Calculated properties

According to r2SCAN molecular dynamics, the recoil ejection of HfCl from the surface of reconstruction of clean monoclinic HfO$_2$(001) in which 2 Cl were then put in place of O at 5.7 per nm² (outward normal recoil direction for the entire HfCl unit, held by 2 Hf-O and 3 Hf-Cl bonds to the surface, Hf 2.26 Å below the uppermost atom, 1.06 nm² slab at 0 K) (remark: not checked against measurements; may be off, as the trajectory didn't conserve energy well; the threshold for a recoil of one of its atoms alone could be quite different) has a threshold recoil energy for ejection of Hf as HfCl$_2$O of 10.2 eV.

At the DD-PBE0 on HSE06 geometries level, a N substitutional on O complexed with a N substitutional on O in rutile stannic oxide (charge -1, spin 1/2, about Cs symmetry, nucleus: N with 3 Sn at 2.10 to 2.11 Å, part of the defect and with the most spin) shows an isotropic ¹⁴N hfcc of 30.8 MHz, a dipolar hyperfine coupling T of ¹⁴N (A∥ = A$_{iso}$ + 2T) of 40.7 MHz, a ¹⁴N nuclear quadrupole coupling constant of 4.09 MHz and a ∫(ρ↑ − ρ↓) dV over the atom's Voronoi cell of 0.916 electrons.

At the harmonic transition-state theory on RPBE//rev-vdW-DF2 level, the reaction CH3OH* → CH3* + OH* on Rh(111) precovered with 3.0 CH2CHCH2 per nm² (1.01 nm² cell) (remark: a lower path, on which other bonds change too, may exist; the reactant is unbound in this method, so this means little) shows a log10 k$_f$(200 °C) in s⁻¹ of -12.7, a log10 k$_f$(300 °C) in s⁻¹ of -8.5 and a log10 k$_f$(400 °C) in s⁻¹ of -5.5.

According to RPBE//rev-vdW-DF2, O$_2$* → 2 O* on dmbd-precovered Ru(10$\bar{1}$5) (1.2 dmbd nm⁻²) (1.69 nm² cell, dmbd: 2,3-dimethylbutadiene) has a reverse reaction barrier with respect to separately adsorbed products of 3.55 eV.

At the detailed balance with unit sticking on r2SCAN+rVV10//rev-vdW-DF2 level, PF$_3$ on (010)-oriented NiSi with a mixed Ni/Si terminating layer (crystal axes chosen so that b < a < c) (remark: the same calculation in rev-vdW-DF2 missed its lab check on binding energies) shows a desorption rate constant at 200 °C, log10(k/s⁻¹) of 3.2, a desorption rate constant at 300 °C, log10(k/s⁻¹) of 5.5 and a desorption rate constant at 400 °C, log10(k/s⁻¹) of 7.0.

According to rev-vdW-DF2 on r2SCAN+rVV10 geometries, one Ar atom in Ga$_2$O$_3$ with an amorphous structure (at one cell's bottleneck, in a ring of 5 Ga and 5 O atoms, centred 1.69 Å from the nearest atom of the undisturbed glass, closest contact Ar to O 2.38 Å) (remark: not checked against measurements; a learned potential made the glass; bonds of the glass change) has a permeation barrier (highest point on the lowest-barrier path through the glass, relative to the free gas) of 4.11 eV and a diffusion activation energy E$_D$ (maximum along the most favourable pathway through the glass, measured from the most stable site) of 3.34 eV.

According to rev-vdW-DF2//r2SCAN+rVV10, the reaction Al* + 3 F* + 3 CF3COOH(g) → Al vacancy + Al(CF3COO)3(g) + 3 HF(g) at a top Al atom (originally bonded to 6 F) on (01$\bar{1}$2) surface of α-AlF$_3$ at its hexacoordinate site (1.92 nm² slab cell) (remark: r2SCAN+rVV10 missed its lab check on which materials etch) has a ΔE$_{rxn}$ per atom removed (overall reaction) of 4.93 eV.

At the TASK on r2SCAN geometries level, the monoclinic β polymorph of Ga$_2$O$_3$ (C2/m) with Ga-site Mn doping (site fraction 4.17%, dopant density 1.6×10²¹/cm³) (dopants: neutral and periodic, site neighbors: 6 O, lattice: undoped r2SCAN, site symmetry: m, SOC: off) (remark: not checked against measurements; another form is close in energy, and other methods may prefer it; one dopant per cell can't show mixed charge states) shows a number of free charge carriers in the host bands per impurity atom of 0.00.

According to r2SCAN with a full core hole, an O atom (of a hydroxyl; neighbours In at 2.10 Å (which has 4 O), In at 2.29 Å (6 O), In at 2.38 Å (6 O); H at 1.002 Å; 1.0 Å from the defect) at interstitial H (charge +1; as a hydroxyl; nearest metals In at 2.5 Å, In at 2.7 Å, In at 2.8 Å, In at 2.8 Å and In at 2.9 Å) in a-InZnO (In:Zn = 5:1) (remark: such values missed their lab check; a learned potential made the glass) has an O K-edge XANES onset shift (same atom, with defect minus without) of 1.97 eV and a shift in the center of gravity of the O K-edge absorption relative to the same atom without the defect of 0.93 eV.

According to HSE06 on r2SCAN geometries, SrTiO$_3$ in the cubic Pm-3m structure with 4.17% of the O atoms replaced by F (2.1×10²¹ cm⁻³) (periodically repeated neutral dopants, lattice constants fixed at the undoped r2SCAN values, no SOC) (remark: not checked against measurements; forms that distort the whole host were lower) has a dopant scattering strength for electrons 0.09 eV from the band edge at scattering vector 0.80 Å⁻¹, as rms matrix element times cell volume of 19 eV Å³.

At the harmonic transition-state theory on RPBE//rev-vdW-DF2 level, the step Ir(cyclo-CH$_2$CH$_2$CHCHCH$_2$CHCHCH)(MeCp)* → Ir(MeCp)* + cyclo-CH$_2$CH$_2$CHCHCH$_2$CHCHCH* on Ir(100) (remark: close to its periodic image, so may depend on the cell's size; DFT didn't follow the whole path) shows a log10 of the site-normalized backward rate constant in s⁻¹ at unit coverages, 300 °C of -13.0.

According to B3LYP-D4/C-PCM, the second intermediate in the aqueous cleavage of the Ge-Ge bond of GeH2(OH)-GeH3 (a cluster model of germanium) by water (helped by NH3) (3 further explicit waters, etchant at 1 mol/L, associative path; at this point: with the bond broken and a new group on the center) has a Ge–Ge distance to the leaving group of 4.353 Å.

At the LAK on r2SCAN geometries level, an O atom (bonded to 1 In and 3 Zn; 3.72 Å from the defect) at interstitial H (charge -1; as H on metal; nearest metals Zn at 1.7 Å, In at 1.9 Å, Zn at 2.9 Å, Zn at 3.4 Å and Ga at 3.5 Å) in amorphous In-Ga-Zn oxide (In:Ga:Zn = 2:1:3) (remark: such values missed their lab check; a learned potential made the glass; usually not the lowest form at this charge; includes a lasting rearrangement of the glass) shows a ¹⁷O quadrupole coupling constant (C_Q) of -1.87 MHz.

According to harmonic transition-state theory on RPBE//rev-vdW-DF2, the reaction Ni(tmeda)Cl2* + Al* → Ni(tmeda)Cl* + AlCl* on Al-terminated NiAl(100) (tmeda: tetramethylethylenediamine) (remark: the barrier may be too low, as DFT didn't follow the whole path; the barrier may be far too high, as the path may not begin at the reactant's lowest pose) has a log10 of the forward rate constant in s⁻¹ at 200 °C, per site at unit coverages of 6.9, a log10 of the forward rate constant in s⁻¹ at 300 °C, per site at unit coverages of 8.2, a log10 of the forward rate constant in s⁻¹ at 400 °C, per site at unit coverages of 9.1 and a log10 of the site-normalized backward rate constant in s⁻¹ at unit coverages, 300 °C of 4.4.

According to PBEsol ΔSCF on HSE06 geometries, a Zr atom (bonded to 7 O at 1.98 to 2.39 Å; 2.9 Å from the defect's centre; 0.9 Å into the amorphous ZrO2 from the interface) at an O vacancy (charge +1; spin moment 1 μB; 2.8 Å into the amorphous ZrO2 from the interface) in a stack of amorphous ZrO$_2$ on an amorphous SiO$_2$ substrate (remark: atoms' shifts narrowly missed their lab check; one small model of the interface; the mean of any spin-split line; includes a wider rearrangement of the stack; atoms move off their sites) has a Zr 3d core-level shift (CLS) referenced to the same atom in the defect-free cell of -0.62 eV.

According to PBE0-D3(BJ)//ωB97X-D3(BJ), the bimolecular gas-phase insertion step GeH$_2$ + Si(CH$_3$)$_4$ → CH$_3$GeH$_2$Si(CH$_3$)$_2$CH$_3$ (remark: the same calculation in ωB97M-V missed its lab check on activation energies) has an enthalpic barrier at 298 K from infinitely separated reactants along the singlet reaction path of 49.0 kJ mol⁻¹.